First-principles data

| Formula | Space group | System | Functional | Remark | Density of states N(E) averaged over approximately E_F ± 0.4 eV [states/eV per atom] |
|---|---|---|---|---|---|
| Si4C | I-4m2 | Sb substituting for Si (site 5 of 5), 2.5% Sb | rSCAN | - | 0.082 |
| SnSiGe2 | Pm | C substituting for Ge (site 2 of 6), 1 in 12 | GGA-PBE | - | 0.093 |
| Si₃CGe₂ | P3m1 | under +2.25% of biaxial strain in the (0001) plane (on the ordered crystal's own axes) | r²SCAN | - | 0.093 |
| Ag | Fm-3m | Au substituting for Ag, 1 in 27 | r²SCAN | doubtful | 0.307 |